First-principles data

XeF2 on the 2×1 reconstructed Si(100) surface terminated by one H per dimer atom, coverage 0.85 × 10¹⁴ cm⁻², molecular state | r²SCAN+rVV10 (remark: at best metastable, as a reacted form is lower in r2SCAN+rVV10) | closest-contact distance between adsorbate Xe and surface H atoms not bonded to each other: 3.24 Å | maximum change in Xe–F bond length upon adsorption: 0.004 Å